DFT results

Pd₂Rb₃F₇ (I4/mmm) by DFT (r2SCAN) → distance to the next valence band of its spin 0.00 eV
Ca₃TeSe₂ (P3̄m1) by r2SCAN+rVV10 shifted to the HSE06 gap → refractive index at long wavelengths 2.32, electronic permittivity 5.40, refractive index at 589 nm 2.46, birefringence at long wavelengths 0.002, birefringence at 589 nm 0.003, onset of direct absorption at 1 per μm 3.21 eV